First-principles data

When gaseous InMe2(SiH3) (name: dimethyl(silyl)indium) is calculated with binary-encounter-Bethe (BEB) theory on Hartree-Fock orbitals with an ωB97M-V threshold (remark: not checked against measurements), the σ_max (total electron-impact ionization) is 14.7 Å² and the electron energy E_max at peak ionization cross section is 68 eV.
We ran binary-encounter-Bethe (BEB) theory on Hartree-Fock orbitals with an ωB97M-V threshold on gaseous MoCl3(PMe3) (name: trichloro(trimethylphosphine)molybdenum) (remark: not checked against measurements; Hartree-Fock's electronic state may differ from DFT's; a ground state's spin is unsure) and found that its σ_max (total electron-impact ionization) is 25.4 Å² and its electron energy E_max at peak ionization cross section is 72 eV.
When gaseous PtOCl2 (name: dichlorooxoplatinum) is calculated with binary-encounter-Bethe (BEB) theory on Hartree-Fock orbitals with an ωB97M-V threshold (remark: not checked against measurements; its ionization threshold is unsure; Hartree-Fock's electronic state may differ from DFT's; a ground state's spin is unsure), the σ_max (total electron-impact ionization) is 11.6 Å² and the electron energy E_max at peak ionization cross section is 81 eV.
We ran binary-encounter-Bethe (BEB) theory on Hartree-Fock orbitals with an ωB97M-V threshold on gaseous CHF2CHF (name: 1,2,2-trifluoroethyl radical) and found that its σ_max (total electron-impact ionization) is 6.54 Å².
When gaseous IrMe(CO) (name: carbonyl(methyl)iridium) is calculated with binary-encounter-Bethe (BEB) theory on Hartree-Fock orbitals with an ωB97M-V threshold (remark: not checked against measurements; Hartree-Fock's electronic state may differ from DFT's), the σ_max (total electron-impact ionization) is 12.5 Å² and the electron energy E_max at peak ionization cross section is 76 eV.
We ran binary-encounter-Bethe (BEB) theory on Hartree-Fock orbitals with an ωB97M-V threshold on gaseous AlMe2(OAc) (name: (acetato)dimethylaluminium) (remark: not checked against measurements) and found that its σ_max (total electron-impact ionization) is 15.1 Å² and its electron energy E_max at peak ionization cross section is 79 eV.
When gaseous Se(vinyl)2 (name: divinylselenium) is calculated with binary-encounter-Bethe (BEB) theory on Hartree-Fock orbitals with an ωB97M-V threshold (remark: not checked against measurements), the σ_max (total electron-impact ionization) is 13.7 Å² and the electron energy E_max at peak ionization cross section is 68 eV.
When gaseous AlCl3(PMe3) (name: trichloro(trimethylphosphine)aluminium) is calculated with binary-encounter-Bethe (BEB) theory on Hartree-Fock orbitals with an ωB97M-V threshold (remark: not checked against measurements), the σ_max (total electron-impact ionization) is 23.2 Å² and the electron energy E_max at peak ionization cross section is 70 eV.
When gaseous [AlMe2(OiPr)]2 (name: isopropoxodimethylaluminium dimer) is calculated with binary-encounter-Bethe (BEB) theory on Hartree-Fock orbitals with an ωB97M-V threshold (remark: not checked against measurements), the σ_max (total electron-impact ionization) is 35.0 Å² and the electron energy E_max at peak ionization cross section is 76 eV.
We ran binary-encounter-Bethe (BEB) theory on Hartree-Fock orbitals with an ωB97M-V threshold on gaseous VCl (name: vanadium monochloride) (remark: not checked against measurements; its ionization threshold is unsure; Hartree-Fock's electronic state may differ from DFT's) and found that its σ_max (total electron-impact ionization) is 7.43 Å² and its electron energy E_max at peak ionization cross section is 64 eV.
We ran binary-encounter-Bethe (BEB) theory on Hartree-Fock orbitals with an ωB97M-V threshold on gaseous IrF (name: iridium monofluoride) (remark: not checked against measurements; its ionization threshold is unsure; Hartree-Fock's electronic state may differ from DFT's) and found that its σ_max (total electron-impact ionization) is 6.44 Å² and its electron energy E_max at peak ionization cross section is 86 eV.
We ran binary-encounter-Bethe (BEB) theory on Hartree-Fock orbitals with an ωB97M-V threshold on gaseous MoMeCl (name: chloro(methyl)molybdenum) (remark: not checked against measurements; Hartree-Fock's electronic state may differ from DFT's) and found that its σ_max (total electron-impact ionization) is 11.6 Å² and its electron energy E_max at peak ionization cross section is 69 eV.
We ran binary-encounter-Bethe (BEB) theory on Hartree-Fock orbitals with an ωB97M-V threshold on gaseous NbOF (name: fluorooxoniobium) (remark: not checked against measurements; Hartree-Fock's electronic state may differ from DFT's) and found that its σ_max (total electron-impact ionization) is 6.72 Å² and its electron energy E_max at peak ionization cross section is 90 eV.
When gaseous InF3(thf) (name: trifluoro(tetrahydrofuran)indium) is calculated with binary-encounter-Bethe (BEB) theory on Hartree-Fock orbitals with an ωB97M-V threshold (remark: not checked against measurements), the σ_max (total electron-impact ionization) is 16.2 Å² and the electron energy E_max at peak ionization cross section is 100 eV.
We ran binary-encounter-Bethe (BEB) theory on Hartree-Fock orbitals with an ωB97M-V threshold on gaseous EtCOMe (name: 2-butanone) and found that its σ_max (total electron-impact ionization) is 11.1 Å².
We ran binary-encounter-Bethe (BEB) theory on Hartree-Fock orbitals with an ωB97M-V threshold on gaseous RhH(CO)3 (name: tricarbonylhydridorhodium) (remark: not checked against measurements; Hartree-Fock's electronic state may differ from DFT's) and found that its σ_max (total electron-impact ionization) is 13.2 Å² and its electron energy E_max at peak ionization cross section is 92 eV.
When gaseous MoCl4Br (name: bromotetrachloromolybdenum) is calculated with binary-encounter-Bethe (BEB) theory on Hartree-Fock orbitals with an ωB97M-V threshold (remark: not checked against measurements; its ionization threshold is unsure; Hartree-Fock's electronic state may differ from DFT's), the σ_max (total electron-impact ionization) is 19.2 Å² and the electron energy E_max at peak ionization cross section is 72 eV.
We ran binary-encounter-Bethe (BEB) theory on Hartree-Fock orbitals with an ωB97M-V threshold on gaseous HfCl(NMe2) (name: chloro(dimethylamido)hafnium) (remark: not checked against measurements; Hartree-Fock's electronic state may differ from DFT's; the spin-orbit correction may lower a closed shell slightly too much) and found that its σ_max (total electron-impact ionization) is 15.8 Å² and its electron energy E_max at peak ionization cross section is 68 eV.
When gaseous MoMeF4 (name: tetrafluoro(methyl)molybdenum) is calculated with binary-encounter-Bethe (BEB) theory on Hartree-Fock orbitals with an ωB97M-V threshold (remark: not checked against measurements; Hartree-Fock's electronic state may differ from DFT's), the σ_max (total electron-impact ionization) is 9.77 Å² and the electron energy E_max at peak ionization cross section is 111 eV.
When gaseous MoCp2(OH) (name: bis(cyclopentadienyl)(hydroxo)molybdenum) is calculated with binary-encounter-Bethe (BEB) theory on Hartree-Fock orbitals with an ωB97M-V threshold (remark: not checked against measurements; Hartree-Fock's electronic state may differ from DFT's), the σ_max (total electron-impact ionization) is 28.7 Å² and the electron energy E_max at peak ionization cross section is 75 eV.
When gaseous ZnCl(OPh) (name: chloro(phenoxo)zinc) is calculated with binary-encounter-Bethe (BEB) theory on Hartree-Fock orbitals with an ωB97M-V threshold (remark: not checked against measurements), the σ_max (total electron-impact ionization) is 18.8 Å² and the electron energy E_max at peak ionization cross section is 79 eV.
When gaseous Mo(PMe3)2 (name: bis(trimethylphosphine)molybdenum) is calculated with binary-encounter-Bethe (BEB) theory on Hartree-Fock orbitals with an ωB97M-V threshold (remark: not checked against measurements; Hartree-Fock's electronic state may differ from DFT's), the σ_max (total electron-impact ionization) is 32.4 Å² and the electron energy E_max at peak ionization cross section is 64 eV.
We ran binary-encounter-Bethe (BEB) theory on Hartree-Fock orbitals with an ωB97M-V threshold on gaseous GeCl(OEt) (name: chloro(ethoxo)germanium) (remark: not checked against measurements) and found that its σ_max (total electron-impact ionization) is 12.9 Å² and its electron energy E_max at peak ionization cross section is 74 eV.
When gaseous (CF3CO)2O (name: trifluoroacetic anhydride) is calculated with binary-encounter-Bethe (BEB) theory on Hartree-Fock orbitals with an ωB97M-V threshold, the σ_max (total electron-impact ionization) is 13.8 Å².